When a palladium interstitial defect in cubic CeO$_2$ is calculated with DD-RSH-CAM (remark: this charge state isn't settled), the nearest-neighbour Pd–O distance, charge state +6 is 1.94 angstrom and the nearest-neighbour Pd–O distance, charge state -2 is 2.47 angstrom. When a palladium interstitial defect in wurtzite BeO is calculated with r²SCAN, the nearest-neighbour Pd–O distance, charge state +4 is 1.93 angstrom, the nearest-neighbour Pd–O distance, charge state +3 is 1.95 angstrom, the nearest-neighbour Pd–O distance, charge state +2 is 1.86 angstrom, the nearest-neighbour Pd–O distance, charge state +1 is 1.93 angstrom, the nearest-neighbour Pd–O distance, charge state 0 is 1.88 angstrom and the nearest-neighbour Pd–Be distance, charge state -2 is 2.00 angstrom. We ran DD-RSH-CAM on substitutional palladium on the yttrium site in trigonal YOF (remark: this charge state isn't settled) and found that its nearest-neighbour Pd–O distance, charge state -1 is 1.95 angstrom, its displacement of Pd from the lattice site in charge state -1 is 1.06 angstrom, its nearest-neighbour Pd–O distance, charge state -2 is 2.14 angstrom, its displacement of Pd from the lattice site in charge state -2 is 0.89 angstrom, its nearest-neighbour Pd–O distance, charge state -3 is 2.07 angstrom and its displacement of Pd from the lattice site in charge state -3 is 1.09 angstrom. We ran r²SCAN on substitutional palladium on the lanthanum site in C-type La$_2$O$_3$ (8a site, CN = 6 (O), d$_{avg}$ = 2.45 Å) (remark: this charge state isn't settled) and found that its nearest-neighbour Pd–O distance, charge state +4 is 1.97 angstrom, its displacement of Pd from the lattice site in charge state +4 is 0.35 angstrom, its nearest-neighbour Pd–O distance, charge state +3 is 2.05 angstrom, its displacement of Pd from the lattice site in charge state +3 is 0.00 angstrom, its nearest-neighbour Pd–O distance, charge state -1 is 2.16 angstrom and its displacement of Pd from the lattice site in charge state -1 is 0.00 angstrom.